Computed values

Co2IrRu (C2/m, No. 12), uniaxial [010] strain of +0.8% by PET-OMat-S (machine-learned potential) → total energy per atom referenced to zero strain 0.926 meV per atom, uniaxial tensile stress (negative in compression) 2.909 GPa
SnSb2S2Te2, sheet, +0.5% biaxial strain in its plane by revPBE → total energy per atom referenced to zero strain 0.243 meV per atom, mean normal membrane stress (tension positive) 0.425 N/m
Co3Ta (R-3m, No. 166), biaxially strained by +2.4% in the (0001) plane by EAM (force field) → total energy per atom referenced to zero strain 15.59 meV per atom, mean in-plane stress σ∥ (positive = tensile) 8.004 GPa
ordered In0.5Ga0.5N (R3m, No. 160), biaxially strained by -2.4% in the (0001) plane by GFN1-xTB (tight binding) → total energy per atom referenced to zero strain 8.780 meV per atom, mean in-plane stress σ∥ (positive = tensile) -4.087 GPa
Zr2LaNaO6 (Imm2, No. 44), biaxially strained by +2.4% in the (001) plane by DFT-PBEsol → total energy per atom referenced to zero strain 11.41 meV per atom, mean in-plane stress σ∥ (positive = tensile) 5.518 GPa
SiC7 (P-43m, No. 215), ε_biax = +2% in the (001) plane, all other strains zero by PET-MAD-S 1.6 (machine-learned potential) → total energy per atom referenced to zero strain 15.28 meV per atom, mean in-plane stress σ∥ (positive = tensile) 17.18 GPa
Ta2WCN2 (Amm2), -3% uniaxial strain along [010] by PET-OMAD-S (machine-learned potential) → total energy per atom referenced to zero strain 13.09 meV per atom, uniaxial tensile stress (negative in compression) -12.39 GPa
SnO2, nanosheet, +2% in-plane uniaxial strain perpendicular to the shortest lattice vector, other dimensions fixed by vdW-DF2 → total energy per atom referenced to zero strain 4.031 meV per atom, in-plane uniaxial stress (+ tensile, − compressive) 1.991 N/m
Ba3SnO4, sheet, +2% uniaxial strain along a shortest lattice vector by CHGNet 0.3.0 (machine-learned potential) (remark: doubtful: it relaxed to a cell whose proportions differ from the given one's by over 8%) → total energy per atom referenced to zero strain 1.052 meV per atom, in-plane uniaxial stress (+ tensile, − compressive) 0.252 N/m
CrNbN2 (P4/mmm, No. 123), uniaxial [100] strain of -3% by PET-OMat-S (machine-learned potential) → total energy per atom referenced to zero strain 7.013 meV per atom, uniaxial tensile stress (negative in compression) -7.030 GPa
MoW2Si6 (Fmmm, No. 69), uniaxial [010] strain of +1.6% by PET-OMAD-S (machine-learned potential) → total energy per atom referenced to zero strain 4.795 meV per atom, uniaxial tensile stress (negative in compression) 7.052 GPa
AlScO3 (Cm, No. 8), biaxially strained by +2% in the (100) plane by rigid-ion Morse (force field) → total energy per atom referenced to zero strain 4.310 meV per atom, mean in-plane stress σ∥ (positive = tensile) 2.515 GPa
SnPbAg2Se4 (I-4, No. 82), +2.25% [110]/[001] shear strain by PBE+D3(BJ) → total energy per atom referenced to zero strain -1.751 meV per atom, τ_shear -0.367 GPa
AsF5 (I4/m), -0.8% biaxial strain in the (001) plane by PBE+D3(BJ) → total energy per atom referenced to zero strain 0.705 meV per atom, mean in-plane stress σ∥ (positive = tensile) -0.180 GPa
palmierite-type Nb2Ba3O8 (R-3m, No. 166), uniaxial [1-100] strain of +4.5% by DFT-r2SCAN → total energy per atom referenced to zero strain 6.635 meV per atom, uniaxial tensile stress (negative in compression) 2.820 GPa
ordered Sn0.125Si0.875 (R3, No. 146), biaxially strained by -1.5% in the (11-20) plane by DFT-PBEsol → total energy per atom referenced to zero strain 5.235 meV per atom, mean in-plane stress σ∥ (positive = tensile) -2.956 GPa